{"formula": "low-density a-InGaZnO4 (ρ = 4.75 g/cm³)", "case": "In atom (bonded to 5 O; 3.81 Å from the defect) at an O vacancy (charge +2; the missing O was bonded to 3 In and 1 Ga; nearest metals In at 2.4 Å, In at 2.6 Å, Ga at 2.7 Å, In at 3.0 Å and Zn at 3.6 Å)", "xc": "r2SCAN meta-GGA", "remark": "such values missed their lab check, which had only other elements; a learned potential made the glass; the structure isn't a minimum in HSE06; includes a lasting rearrangement of the glass", "quadrupole coupling C_Q of ¹¹⁵In [MHz]": 371, "field-gradient asymmetry η": 0.40}
{"formula": "hydroxylated α-cristobalite SiO2(101) (single silanols, 4.9 OH/nm²)", "case": "N atom (in C6H19BHfN3O2; bonded to 2 C and Hf; one of 3 alike) of the adsorbed product of the step B-O-H* + Hf(NMe2)4 → B-O-Hf(NMe2)3* + HNMe2 (earlier: BCl3 binds at O-H and loses Cl as HCl, then H2O replaces the grafted group's Cl with OH, releasing HCl (twice)), adsorbed at a surface density of 0.61 × 10¹⁴ per cm²", "xc": "r2SCAN ΔSCF on r2SCAN+rVV10 geometries", "remark": "not checked against measurements; the product may have lower forms", "core-level N 1s binding-energy shift (relative to N bonded to 2 C and Hf in gaseous Hf(NMe2)4) [eV]": -0.03, "initial-state part of the N 1s shift (relative to N bonded to 2 C and Hf in gaseous Hf(NMe2)4) [eV]": 0.47, "final-state (screening) part of the N 1s shift (relative to N bonded to 2 C and Hf in gaseous Hf(NMe2)4) [eV]": -0.50}
{"formula": "bare Ru(0001)", "case": "reaction Ru(tmm)(CO)3 → C7H5O3Ru* + H* (by C-H scission; Ru(tmm)(CO)3 = tricarbonyl(trimethylenemethane)ruthenium) at a full inhibitor layer of HCOOH (bound by HCOOH → CHO2* + ½ H2; 7.6 per nm²), 1.57 nm² cell", "xc": "rev-vdW-DF2//r2SCAN+rVV10", "remark": "not checked against measurements; a higher saddle may lie on the way; an unconfirmed saddle; the inhibitors move aside, over an unknown barrier", "transition-state energy (relative to the separated reactants) [eV]": 2.70, "activation barrier (from the adsorbed state) [eV]": 3.20, "shift of the transition-state energy by the inhibitor (inhibited less uninhibited surface, each at its best site) [eV]": 5.74}
{"formula": "fluorinated (-111) facet of m-HfO2 carrying 18.3 F per square nanometre", "case": "ligand transfer F* + GeCl4 → Cl* + GeFCl3, which hands Cl to a top Hf atom (originally bonded to 5 F and 3 O), lateral cell area of 1.31 nm²", "xc": "r2SCAN+rVV10", "remark": "not checked against measurements; the starting site has a lower form; the surface is metastable, as it has a lower form", "adsorption energy before reaction (negative if bound) [eV]": -0.49, "reaction energy (from the separated reactants to the adsorbed products, before desorption) [eV]": 0.18, "reaction energy (from the separated reactants to the separated products, in the surface's lowest form found) [eV]": 0.50}
{"formula": "bare Si(100), with buckled dimers (p(2×2))", "case": "C atom (bonded to H and 2 C, and to Si of the surface) of intact adsorbed RuCp2, coverage 0.85 per nm²", "xc": "r2SCAN+rVV10", "remark": "partly dissociated, with a bond stretched by over 18%", "bond length C-H [Å]": 1.10, "bond length C-C [Å]": 1.53, "bond length C-Si (to the surface) [Å]": 1.91, "height above the adsorbate-free surface's top heavy atom [Å]": 1.6}